When Co6Al7Ga (Pm) is calculated with MACE-MPA-0 (machine-learned potential), the energy of mixing from Co3Ga4 and Co3Al4 in the R-3m structure is -4.164 meV/atom. We ran MACE-MPA-0 (machine-learned potential) on monoclinic ordered Co3Al2.5Ga1.5 (Pm, no. 6) and found that its energy of mixing from Co3Ga4 and Co3Al4 in the R-3m structure is -5.289 meV/atom.